Calculated properties

When an ordered monolayer of the carboxylic acid C19H38O2 (R-COOH → RCOO* + H*, R = octadecyl, H* on a surface anion) on bare anatase TiO2(101) (3.45 molecules per nm², 2 per cell) is calculated with rev-vdW-DF2 (remark: this kind of calculation missed its lab check; such tilts were far too large), the average tail tilt angle from the surface normal is 53 deg. We ran rev-vdW-DF2 on an ordered monolayer of the thiol C6H6S (R-SH → RS* + ½ H2, R = phenyl) on pristine (100) facet of Cu (grafting density 5.26 molecules/nm², 2 per simulation cell) (remark: this kind of calculation missed its lab check; without the metal adatoms that real thiolates bind; such tilts were far too large) and found that its average tail tilt angle from the surface normal is 15.5 deg. We ran rev-vdW-DF2 on an ordered monolayer of the thiol C7H8S (R-SH → RS* + H*, R = benzyl, H* on a surface anion) on clean monoclinic HfO₂(-111) (grafting density 4.58 molecules/nm², 2 per simulation cell) (remark: this kind of calculation missed its lab check; such tilts were far too large; protons moved, so the layer isn't quite the equation's product) and found that its average tail tilt angle from the surface normal is 12.5 deg.